DFT results

- near-interface Si dangling bond backed by three O, SiO₂ on Si(001), 3.1 Å into the amorphous SiO2 from interface 1, total charge 0, reaction: Si• + NH3 → Si-NH2 + H: r²SCAN (remark: one path at one site in one model; the bonds that change differ from those named; the products have a lower arrangement; not checked against measurements) final-state energy on the reaction path, measured from the unreacted neutral dangling bond and isolated NH₃ -0.36 eV